DFT results

| Compound | System | Theory | Remark | Result |
|---|---|---|---|---|
| Zn diffusion along the coincidence interface of Cu(111) with Al-terminated α-Al2O3(0001) | 13:4 supercell match, relative rotation 13.9°, with the strain (-4.2% and -4.2%) applied to Al2O3 | RPBE | the same calculation in r2SCAN missed its lab check; an idealized interface; metastable, as the host can rebuild around the defect; the cell's two interfaces act on each other across the thin layer | segregation energy from its most stable site in bulk Cu (negative if bound) -0.55 eV |
| H at the Σ19 (331)[1-10] symmetric tilt grain boundary in fcc Cu | 0.9 solute atoms per nm² | PBEsol | the same calculation in r2SCAN missed its lab check | segregation energy from its most stable site in bulk Cu (negative if bound) (most stable site) -0.23 eV |
| Ag diffusion along the coincidence interface of Cu(111) with N-terminated wurtzite AlN(000-1) | 13:9 supercell match, relative rotation 13.9°, with the strain (-2.2% and -2.2%) applied to AlN | r²SCAN | this method missed its lab check; an idealized interface; the cell's two interfaces act on each other across the thin layer | segregation energy from its most stable site in bulk Cu (negative if bound) -0.37 eV |